Computed values

## caesium calcium chloride (Cmmm, orthorhombic), Lu atom occupying a Ca lattice site (LuCa), -1.5% biaxial strain in the (110) plane (indexed on the ordered cell), 1 in 6
HSE06+D3(BJ)-ATM results
remark: doubtful
M_tot per cell: 0.996 Bohr magnetons

## magnesium tin nitride (R3m, rhombohedral), C atom occupying a N lattice site (CN) (next to 3 Mg and 1 Sn), site fraction 1/14
DFT-r2SCAN results
M_tot per cell: 1.074 Bohr magnetons
largest atomic spin magnetic moment: 0.412 Bohr magnetons

## IrCo3Si4 (R3), neutral Si-on-Ir antisite, 32-atom cell
DFT-r2SCAN results
remark: doubtful
M_tot per cell: 0.956 Bohr magnetons

## ordered WSe1.25Te0.75 (P3m1, trigonal), Nb atom occupying a W lattice site (NbW) (site 2 of 4), site fraction 1/12
DFT-PBE results
remark: doubtful
M_tot per cell: 0.456 Bohr magnetons
largest atomic spin magnetic moment: 0.101 Bohr magnetons

## SnGe2SiO8 (Imm2, orthorhombic), B atom occupying a Ge lattice site (BGe) (site 2 of 2), doped with 16.7% boron
SCAN results
remark: doubtful
M_tot per cell: 1 Bohr magnetons

## BST 50/50 (P4mm, tetragonal), Na atom occupying a Sr lattice site (NaSr), site fraction 1/4
DFT-PBE results
remark: doubtful: the moment doesn't fit the electron count, so bands are partly filled on this k-mesh
M_tot per cell: 0.556 Bohr magnetons
largest atomic spin magnetic moment: 0.046 Bohr magnetons

## barium diiodide (P31m, trigonal), neutral Ba vacancy (VBa) (site 1 of 2), 27-atom host supercell
DFT-PBE results
M_tot per cell: 1.999 Bohr magnetons
largest atomic spin magnetic moment: 0.269 Bohr magnetons

## Mg3SeTe2 (I-4m2, tetragonal), Mn atom occupying a Mg lattice site (MnMg) (next to 2 Se and 2 Te), doped with 16.7% manganese
DFT-PBE results
M_tot per cell: 5 Bohr magnetons
largest atomic spin magnetic moment: 4.165 Bohr magnetons

## Ga2AlN3 (Cmc21, orthorhombic), neutral N vacancy (VN) (site 2 of 3), 24-atom host supercell
WC results
remark: doubtful
M_tot per cell: 0.073 Bohr magnetons
largest atomic spin magnetic moment: 0.019 Bohr magnetons

## NBT (R3, rhombohedral), Nb atom occupying a Ti lattice site (NbTi) (6-fold site), doped with 25% niobium
DFT-PBE results
remark: doubtful
M_tot per cell: 0.250 Bohr magnetons
largest atomic spin magnetic moment: 0.096 Bohr magnetons

## lonsdaleite (C) (P63/mmc), neutral C vacancy, 72-atom cell
DFT-r2SCAN results
remark: doubtful
M_tot per cell: 2 Bohr magnetons

## ordered W0.25Mo0.75Te2 (P-6m2, hexagonal), vanadium atom occupying a Mo lattice site (site 2 of 2), site fraction 1/9
DFT-PBE results
remark: doubtful: the moment doesn't fit the electron count, so bands are partly filled on this k-mesh
M_tot per cell: 0.564 Bohr magnetons
largest atomic spin magnetic moment: 0.469 Bohr magnetons

## Hf2ZrS3Se3 (P3m1, trigonal), Nb atom occupying a Hf lattice site (NbHf) (site 2 of 2), doped with 12.5% niobium
DFT (LDA) results
M_tot per cell: 1 Bohr magnetons
largest atomic spin magnetic moment: 0.475 Bohr magnetons

## SiO2 (P6322), neutral Si vacancy, 36-atom cell
DFT-PBE results
M_tot per cell: 3.998 Bohr magnetons
largest atomic spin magnetic moment: 0.767 Bohr magnetons

## alpha-aluminum trifluoride (R-3c, rhombohedral), neutral F vacancy (VF), 32-atom host supercell
DFT (LDA) results
M_tot per cell: 1 Bohr magnetons
largest atomic spin magnetic moment: 0.099 Bohr magnetons

## TaNbO5 (Pm, monoclinic), neutral Nb vacancy (VNb), 28-atom host supercell
DFT-PBE results
remark: doubtful: the moment doesn't fit the electron count, so bands are partly filled on this k-mesh
M_tot per cell: 0.556 Bohr magnetons
largest atomic spin magnetic moment: 0.278 Bohr magnetons